Calculated properties

Calculations on IrP$_{3}$O$_{9}$ (P$\bar{1}$) with GW (G0W0 from r2SCAN) yield a theoretical least direct gap of 5.44 eV, a quasiparticle weight at valence top of 0.79, a quasiparticle weight at conduction bottom of 0.81, a theoretical band gap with spin-orbit coupling of 5.25 eV and a theoretical least direct gap with spin-orbit coupling of 5.31 eV.

Calculations on Bi$_{2}$CuFeO$_{6}$ (R3) with HSE06 yield a theoretical least direct gap of 1.68 eV and a theoretical band gap with spin-orbit coupling of 1.29 eV.

Calculations on Cs3Tb3PuS8 (R-3m) with HSE06 (remark: 4f levels left out) yield a theoretical least direct gap of 2.09 eV.

Calculations on Ag$_{2}$ZnSeBr$_{2}$ (Cmc2$_{1}$) with HSE06 yield a theoretical least direct gap of 2.27 eV and a theoretical band gap with spin-orbit coupling of 2.26 eV.

Calculations on Rb$_{3}$CePu$_{2}$Se$_{6}$ (C2/m) with HSE06 yield a theoretical least direct gap of 2.31 eV.

Calculations on MnH2P2O7 (C2/c) with HSE06 yield a theoretical least direct gap of 5.82 eV.

Calculations on Tl$_{2}$CuVCl$_{6}$ (P$\bar{3}$m1) with HSE06 yield a theoretical least direct gap of 1.76 eV and a theoretical band gap with spin-orbit coupling of 1.67 eV.

With HSE06, we obtain for Ba$_{2}$OSe (Pnma) a theoretical least direct gap of 2.98 eV and a theoretical band gap with spin-orbit coupling of 2.96 eV.